Crystal	Space group	System	Method	M_tot per cell [μB]	Largest on-site spin moment [μB]
La₃NTe₃	C2/m	P_Te defect (next to 5 La and 1 Te), 8.33% P doping	PBEsol	1	0.316